First-principles data

| Crystal | Space group | System | Functional | Remark | Surface energy [J/m2] | experimental value |
|---|---|---|---|---|---|---|
| WN(101̄0) surface | P6₃mc, No. 186 | 10.0 Å film | DFT (PBE) | doubtful: it includes the strain energy of another functional's geometry | 1.02 | - |
| Li3Mg2 | C2/m | (100) surface, 7.2 Å film | PBE+D3(BJ) | doubtful: it includes the strain energy of another functional's geometry | 0.99 | - |
| Pd3CuSn4 | P-3m1 | (10-10) surface, 10.7 Å film | r²SCAN+D3(BJ)-ATM | - | 1.17 | - |
| hcp Cs(0001) surface | - | 13.2 Å film | DFT (PBEsol) | doubtful: it includes the strain energy of another functional's geometry | 0.07 | - |
| Ru₂IrAg(110) surface | Pmmm, No. 47 | 4.5 Å film | DFT (PBE) | - | 1.70 | - |
| SnSiC2 | P63mc | (10-10) surface, 14.5 Å film | MACE-MPA-0+D3(BJ) (machine-learned potential) | - | 1.29 | - |
| TiSi(010) surface | Cmmm, No. 65 | 8.3 Å film | MACE-MPA-0 (machine-learned potential) | - | 1.23 | - |
| TiCu2Al | P4mm | (110) surface, 4.1 Å film | DFT (r2SCAN) | - | 1.62 | - |
| ZrSiO₄(100) surface | I4̄m2, No. 119 | 7.5 Å film | DFT (PBE) | - | 0.60 | - |
| blue gold (AuIn₂) | - | (111)-oriented surface, 11.3 Å film | PET-OMat-S (machine-learned potential) | - | 0.45 | - |
| ordered Ga₀.₅Al₀.₅N(112̄0) surface | R3̄m, No. 166 | 4.4 Å film | DFT (LDA) | doubtful: it includes the strain energy of another functional's geometry | 3.01 | - |
| gamma-CuBr | F-43m | (110) surface, 8.1 Å film | DFT (LDA) | doubtful: this method may have relaxed the cell to another structure than the given one | 0.17 | - |
| VCoSi(110) surface | F4̄3m, No. 216 | 7.6 Å film | DFT (r2SCAN) | - | 2.95 | - |
| MoSiC₂(112̄0) surface | P3m1, No. 156 | 4.7 Å film | PET-MAD-S 1.6 (machine-learned potential) | - | 1.97 | - |
| wurtzite MgO(112̄0) surface | P6₃mc, No. 186 | 6.6 Å film | r²SCAN+D4 | - | 1.62 | MgO (Fm-3m): mean surface energy = 1 J/m² (298 K, in vacuum or inert gas) |
| MoGeSi(110) surface | I4mm, No. 107 | 6.8 Å film | WC | doubtful: it includes the strain energy of another functional's geometry | 2.11 | - |